Compound & Symmetry & Theory & Result \\
\hline
Y4BiS2 & Cmcm & r2SCAN+rVV10 & shear modulus 40 GPa; Young's modulus 103 GPa \\
(001) Sc$_5$Te$_4$Se$_4$ surface & C2/m, #12 & r2SCAN+rVV10 & surface energy 0.27 J/m² \\